With rev-vdW-DF2, we obtain for cyclo-CH2CHCHCHCHCH adsorbed on Mo(111) a shortest bond from adsorbate C to surface Mo of 2.27 Å, a shortest bond from adsorbate H to surface Mo of 2.13 Å and a longest C-C bond length within the adsorbate of 1.52 Å.